Computed values

Compound & Space group & Theory & Result \\
\hline
YPt3Ga3 & R-3 & r2SCAN & interband ε2 (3 eV) 16; interband ε2 (5 eV) 9.2 \\
L10 AgAu & - & r2SCAN & interband ε2 (0.5 eV) 16; interband ε2 (0.75 eV) 8.5; interband ε2 (1 eV) 6.6; interband ε2 (1.25 eV) 7.3; interband ε2 (1.5 eV) 3.9; interband ε2 (2 eV) 1.2 \\
Sc$_{2}$HfPt$_{3}$Ge$_{3}$ & Amm2 & r2SCAN & interband ε2 (0.5 eV) 42; interband ε2 (0.75 eV) 22; interband ε2 (1 eV) 17; interband ε2 (1.25 eV) 16; interband ε2 (1.5 eV) 18; interband ε2 (2 eV) 16 \\
Ba2CuAu3As4 & P-4m2 & r2SCAN & interband ε2 (3 eV) 11; interband ε2 (5 eV) 8.2 \\
Rb$_{3}$Sn$_{4}$Br$_{12}$ & Im$\bar{3}$ & r2SCAN+rVV10 & interband ε2 (3 eV) 4.8; interband ε2 (5 eV) 3.7 \\
CaPdSn$_{4}$ & P2$_{1}$/m & r2SCAN & interband ε2 (0.5 eV) 125; interband ε2 (0.75 eV) 77; interband ε2 (1 eV) 49; interband ε2 (1.25 eV) 40; interband ε2 (1.5 eV) 34; interband ε2 (2 eV) 22 \\
ordered BaIn$_{0.5}$Al$_{0.5}$ & Imm2 & r2SCAN & interband ε2 (3 eV) 14; interband ε2 (5 eV) 3.4 \\
BaAu4Sn4 & C2/m & r2SCAN & interband ε2 (3 eV) 11; interband ε2 (5 eV) 5.0 \\
Sc$_{3}$Ga$_{2}$Al & P4/mmm & r2SCAN & interband ε2 (0.5 eV) 12; interband ε2 (0.75 eV) 18; interband ε2 (1 eV) 23; interband ε2 (1.25 eV) 35; interband ε2 (1.5 eV) 40; interband ε2 (2 eV) 27 \\
KYbSe2 & R-3m & r2SCAN+rVV10 & interband ε2 (0.5 eV) 2.5; interband ε2 (0.75 eV) 5.0; interband ε2 (1 eV) 2.7; interband ε2 (1.25 eV) 1.1; interband ε2 (1.5 eV) 3.0; interband ε2 (2 eV) 0.47 \\
HfPt$_{6}$Al & P4/mmm & r2SCAN & interband ε2 (0.5 eV) 14; interband ε2 (0.75 eV) 22; interband ε2 (1 eV) 25; interband ε2 (1.25 eV) 25; interband ε2 (1.5 eV) 23; interband ε2 (2 eV) 33 \\
ZrAuZn & P$\bar{6}$2m & r2SCAN & interband ε2 (3 eV) 14; interband ε2 (5 eV) 9.3 \\
La$_{4}$AuGeN & Cmcm & r2SCAN & interband ε2 (0.5 eV) 43; interband ε2 (0.75 eV) 29; interband ε2 (1 eV) 27; interband ε2 (1.25 eV) 25; interband ε2 (1.5 eV) 21; interband ε2 (2 eV) 14 \\
LaAg$_{4}$Zn$_{2}$ & I4/mmm & r2SCAN & interband ε2 (3 eV) 9.0; interband ε2 (5 eV) 6.0 \\
ZrCu7Ga5 & Imm2 & r2SCAN & interband ε2 (3 eV) 20; interband ε2 (5 eV) 8.8 \\
Cs2AgAu & Amm2 & r2SCAN & interband ε2 (0.5 eV) 8.6; interband ε2 (0.75 eV) 10; interband ε2 (1 eV) 9.7; interband ε2 (1.25 eV) 8.4; interband ε2 (1.5 eV) 9.9; interband ε2 (2 eV) 8.0 \\
SrAl2Si2 & P63/mmc & r2SCAN & interband ε2 (3 eV) 25; interband ε2 (5 eV) 11 \\
WMo$_{2}$Cr & P4mm & r2SCAN & interband ε2 (3 eV) 23; interband ε2 (5 eV) 19 \\
Ti$_{3}$Ru$_{2}$Sn$_{3}$ & P$\bar{6}$2m & r2SCAN & interband ε2 (3 eV) 24; interband ε2 (5 eV) 9.0 \\
YMgAl$_{4}$ & P$\bar{3}$m1 & r2SCAN & interband ε2 (3 eV) 19; interband ε2 (5 eV) 4.1 \\
BaRhBN & P4/nmm & r2SCAN & interband ε2 (3 eV) 8.3; interband ε2 (5 eV) 4.1 \\
BaPd$_{6}$Ge$_{4}$ & P$\bar{6}$m2 & r2SCAN & interband ε2 (3 eV) 12; interband ε2 (5 eV) 7.4 \\
Rb$_{2}$RhBr$_{2}$Cl$_{4}$ & I4/mmm & r2SCAN+rVV10 & interband ε2 (3 eV) 5.2; interband ε2 (5 eV) 3.4 \\
Fr$_{2}$AgBr$_{4}$ & I4/mmm & r2SCAN+rVV10 & interband ε2 (3 eV) 0.00; interband ε2 (5 eV) 1.3 \\
Sc$_{3}$Pd$_{4}$Si$_{4}$ & Immm & r2SCAN & interband ε2 (0.5 eV) 28; interband ε2 (0.75 eV) 19; interband ε2 (1 eV) 12; interband ε2 (1.25 eV) 21; interband ε2 (1.5 eV) 25; interband ε2 (2 eV) 20 \\
MgRh4Ga3 & R-3m & r2SCAN & interband ε2 (3 eV) 13; interband ε2 (5 eV) 4.7 \\
SrZn$_{2}$ & P6/mmm & r2SCAN & interband ε2 (0.5 eV) 38; interband ε2 (0.75 eV) 13; interband ε2 (1 eV) 16; interband ε2 (1.25 eV) 17; interband ε2 (1.5 eV) 16; interband ε2 (2 eV) 6.0 \\
RuN2 & Pnnm & r2SCAN & interband ε2 (0.5 eV) 54; interband ε2 (0.75 eV) 36; interband ε2 (1 eV) 26; interband ε2 (1.25 eV) 26; interband ε2 (1.5 eV) 27; interband ε2 (2 eV) 26 \\
Ca$_{12}$Au$_{6}$Al & Im$\bar{3}$ & r2SCAN & interband ε2 (0.5 eV) 75; interband ε2 (0.75 eV) 53; interband ε2 (1 eV) 39; interband ε2 (1.25 eV) 17; interband ε2 (1.5 eV) 15; interband ε2 (2 eV) 10 \\
Sc$_{6}$C$_{2}$NS$_{3}$ & C2/m & r2SCAN & interband ε2 (0.5 eV) 0.66; interband ε2 (0.75 eV) 0.19; interband ε2 (1 eV) 0.07; interband ε2 (1.25 eV) 0.03; interband ε2 (1.5 eV) 0.03; interband ε2 (2 eV) 3.7 \\
HfTaSe$_{4}$ & P2/m & r2SCAN+rVV10 & interband ε2 (0.5 eV) 1.7; interband ε2 (0.75 eV) 1.7; interband ε2 (1 eV) 3.5; interband ε2 (1.25 eV) 5.6; interband ε2 (1.5 eV) 7.8; interband ε2 (2 eV) 9.8 \\
Y$_{2}$AuSn & P2$_{1}$/m & r2SCAN & interband ε2 (3 eV) 8.1; interband ε2 (5 eV) 11 \\